{"compound": "monoclinic Sc4Y3LaO12", "space_group": "Pm, No. 6", "method": "DFT-r2SCAN", "magnetic moment per atom [μB per atom]": 0.00}
{"compound": "anti-ThCr2Si2-type Er2BiO2", "space_group": "I4/mmm", "method": "DFT-r2SCAN", "remark": "4f moments left out", "magnetic moment per atom [μB per atom]": 0.00}
{"compound": "triclinic Sr2Sc2B4O11", "space_group": "P-1, No. 2", "method": "r2SCAN+rVV10", "magnetic moment per atom [μB per atom]": 0.00}
{"compound": "NiSi64", "space_group": "R-3m", "method": "r2SCANh", "magnetic moment per atom [μB per atom]": 0.00}
{"compound": "InGa7Se20", "space_group": "Cm", "method": "rev-vdW-DF2", "magnetic moment per atom [μB per atom]": 0.00}
{"compound": "monoclinic Ga4Se3S", "space_group": "Cm, No. 8", "method": "r2SCAN+rVV10", "magnetic moment per atom [μB per atom]": 0.00}
{"compound": "Y5Cu2Te2", "space_group": "Cmce", "method": "r2SCAN+rVV10", "magnetic moment per atom [μB per atom]": 0.08}
{"compound": "La3Cu3In", "space_group": "Cmcm", "method": "DFT-r2SCAN", "magnetic moment per atom [μB per atom]": 0.00}